Within revPBE, TiTaRu2 intermetallic (Fm-3m, no. 225) is found to have a formation enthalpy of -0.52 eV/atom.
BaIn4 (I4/mmm) was studied in r2SCAN+D4, where its cell volume per atom equals 29.9 A^3/atom.
Within PBEsol, the zirconium titanium selenide ZrTi3Se8 (P-4m2, no. 115) (-1% biaxial strain in the (100) plane) is found to have a cell volume per atom of 22.0 A^3/atom.
TaAl12 (Im-3) was studied in MACE-MPA-0 (machine-learned potential), where its bulk elastic modulus equals 89 GPa.
Within PBEsol, the molybdenum phosphide MoP (P63/mmc, no. 194) (started as NiAs type) is found to have a N(E) within ~0.2 eV of E_F of 0.425 states/eV per atom, a mean carrier speed at the Fermi energy of 5.955 10⁵ m/s and a total energy with respect to the WC structure type of 57.05 meV/atom.
the scandium lead tantalum oxide ScPb2TaO6 (Amm2, no. 38) (+1% uniaxial strain along [001]) was studied in PBEsol, where its calculated minimum vertical band gap equals 2.835 eV.
the barium strontium titanium oxide BaSrTi2O6 (R3m, no. 160) was studied in PBEsol, where its calculated bandgap equals 2.37 eV. Experiment gives Ba0.5Sr0.5TiO3 (alloy, Pm-3m) an optical gap of 3.96 eV (film).
the lanthanum bismuth aluminum oxide LaBiAl2O6 (P42/mcm, no. 132) was studied in MACE-MPA-0 (machine-learned potential), where its cell volume per atom equals 11.2 A^3/atom.
Al3GaSe6 (R3) was studied in MACE-MPA-0 (machine-learned potential) (remark: without LO-TO splitting), where its highest-frequency Γ mode without LO–TO splitting equals 292 cm^-1.
NbTa3ZrHfC6 (Cm, no. 8) (+0.75% uniaxial strain along [001]) was studied in r2SCAN, where its length of lattice vector a equals 13.93 angstrom, its cell parameter along the b axis equals 3.201 angstrom, its c-axis lattice parameter equals 6.467 angstrom, its mass density equals 11.57 g cm⁻³, its ⟨d_NN⟩ equals 2.232 angstrom and its shortest Nb–X distance (X in the first shell) equals 2.226 angstrom.
Within PBE, the scandium bismuth aluminum oxide ScBi2AlO6 (P-6m2, no. 187) is found to have a formation enthalpy of -2.08 eV/atom.
Within PBEsol, the scandium indium yttrium oxide ScInY2O6 (R3, no. 146) (-1% biaxial strain in the (10-10) plane) is found to have a c-axis lattice parameter of 14.39 angstrom, a mass density of 5.560 g cm⁻³, a ⟨d_NN⟩ of 2.114 angstrom, a shortest In–X distance (X in the first shell) of 2.120 angstrom, a longest center-to-vertex distance in the In coordination polyhedron of 2.269 angstrom and a (10-10) out-of-plane strain of 0.911 %.
Within PET-OMAD-S (machine-learned potential), TiSiC2 (P3m1, no. 156) is found to have a shear modulus (VRH average) of 79.62 GPa, an E_Hill of 208.3 GPa, a stiffness matrix element C11 of 321.6 GPa, a stiffness matrix element C12 of 112.3 GPa, a stiffness matrix element C13 of 107.7 GPa and a stiffness matrix element C33 of 332.8 GPa.
GaBS2 (P-6m2) (+1.2% biaxial strain in the (0001) plane) was studied in rev-vdW-DF2, where its E_strain equals 3.049 meV/atom and its average in-plane stress (tensile positive) equals 2.409 GPa.
Within MACE-MPA-0 (machine-learned potential), CuGaSi2O6 (C2/c) is found to have a shear modulus (VRH average) of 24.80 GPa and an E_Hill of 64.63 GPa.
Within PBE, the strontium nickel silicide Sr2Ni2Si3 (Cmcm, no. 63) is found to have a length of lattice vector a of 4.473 angstrom, a cell parameter along the b axis of 17.65 angstrom and a c-axis lattice parameter of 6.762 angstrom.